Computed values

formula  case  method  remark  result
bare (0001) face of ruthenium  reaction MoO2Cl2 → MoO2Cl* + Cl* at a full inhibitor layer of (dimethylamino)trimethylsilane (bound by SiMe3(NMe2) → SiC5H14N* + ½ H2; 1.9 per nm²), less one molecule per cell,, 1.57 nm² cell  r2SCAN+rVV10  not checked against measurements  energy of the adsorbed products relative to the separated reactants -3.80 eV
the reaction Mo(cyclo[CCHCHCHCH])CpCl2* → MoCpCl2* + cyclo[CCHCHCHCH]* on Mo(110)  -  r2SCAN+rVV10//rev-vdW-DF2  this method puts whole depositions too far uphill  surface reaction energy ΔE, each adsorbate in its own cell 0.48 eV